Computed values

A Ga atom (bonded to 4 O at 1.83 to 1.89 Å) (the higher in coupling of 2 such) in a-InGaZnO4 (cooling rate 270 K/ps) (quenched sample no. 4, free of defects) was studied in r2SCAN with semicore states (remark: such values missed their lab check; a learned potential made the glass), where its NQCC C_Q for Ga-71 equals 15.1 MHz.